| crystal | space group | case | theory | net moment [μB per atom] | expt. |
|---|---|---|---|---|---|
| (110)-oriented MnCo4Al5 surface | P4/mmm, no. 123 | thickness t = 4.0 Å | PBEsol+SOC | 0.40 | - |
| (010)-oriented Mn5FeCo6 surface | Cmmm, no. 65 | thickness t = 11.9 Å | DFT-PBEsol | 2.09 | - |
| L12 Ni3In | - | - | hybrid DFT (HSE06) | 0.36 | - |
| NiWO4 | P21/c | (001) surface, 5.0 Å film | hybrid DFT (HSE06) | 0.33 | - |
| (101)-oriented α″-Fe8N surface | - | thickness t = 12.4 Å | DFT-PBEsol | 2.06 | - |
| (110)-oriented TaMn surface | Pm-3m, no. 221 | thickness t = 6.4 Å | optPBE-vdW | 0.40 | - |
| (11-20)-oriented BaMnPtO6 surface | P312, no. 149 | thickness t = 5.1 Å | DFT-PBEsol | 0.11 | - |
| Gd2Ni8SiGe | Immm, no. 71 | - | hybrid DFT (HSE06) | 1.05 | - |
| TiAlBr2Cl4 | P-1, no. 2 | - | DFT-PBEsol | 0.12 | - |
| Hf3VS2Se6 | Cm, no. 8 | 2D sheet, 2-layer | HSE06+D3(BJ) | 0.08 | - |
| CrAl2 | - | (001) film, about 12 Å thick, with Mg for the outermost Al | DFT-PBEsol | 0.82 | - |
| Rh4Co | C2/m, no. 12 | - | SOGGA | 0.44 | - |
| In2MnHf2S6 | C2/m | - | LAK | 0.46 | - |
| WNi2 | P6/mmm | (10-10) surface, 3.5 Å film | DFT (r2SCAN) | 0.62 | - |
| Co2NiPd | Pmm2, no. 25 | - | TASK | 1.26 | - |
| (10-11)-oriented RuCo6 surface | R-3, no. 148 | thickness t = 12.4 Å | DFT (r2SCAN) | 1.82 | - |
| SrNi2ZnF8 | Cmmm, no. 65 | - | WC | 0.33 | - |
| (10-10)-oriented Mn2AlO6 surface | P-31m, no. 162 | thickness t = 12.2 Å | hybrid DFT (HSE06) | 0.56 | - |
| (100)-oriented CoNi2Zn surface | I4/mmm, no. 139 | thickness t = 3.5 Å | PBEsol+SOC | 0.65 | - |
| (010)-oriented Fe2P2O7 surface | P21/c, no. 14 | thickness t = 9.8 Å | hybrid DFT (HSE06) | 0.73 | - |
| MnSn4Te2Se3 | Cm | - | DFT (r2SCAN) | 0.50 | - |
| (010)-oriented Fe4Co4PtNi surface | Amm2, no. 38 | thickness t = 7.2 Å | DFT-PBEsol | 1.88 | - |
| Ca2IrRhO6 | C2/m, no. 12 | - | rSCAN | 0.00 | - |
| MgMnPd6 | I4mm, no. 107 | - | AM05 | 0.57 | - |
| LaFeO3 | R-3c, no. 167 | - | DFT (r2SCAN) | 0.80 | LaFeO3 (orthorhombic perovskite, Pnma): saturation moment per atom = 0.0088 μB (single crystal, in a saturating field, weak ferromagnetic moment of canted antiferromagnet, bulk) |
| CeSbTe | - | (001)-oriented slab, thickness t ≈ 9 Å | PBEsol+SOC | 0.18 | - |
| (10-10)-oriented CsVMo2O8 surface | P-3m1, no. 164 | thickness t = 9.8 Å | v2-sregTM | 0.17 | - |
| CrIrAl2 | Fm-3m, no. 225 | - | DFT-PBEsol | 0.70 | - |
| TiVO4 | - | (010)-oriented slab, ~8 Å slab cut parallel to {100} of the tetragonal parent structure, with S occupying the outermost O sites | HSE03 | 0.17 | - |
| Mn2CoNi12 | C2/m, no. 12 | - | vdW-DF2 | 0.99 | - |
| KTi3O6 | P21/m | - | hybrid DFT (HSE06) | 0.10 | - |
| naquite (FeSi) | - | (001) surface, thickness t = 8.8 Å | DFT-PBEsol | 0.25 | - |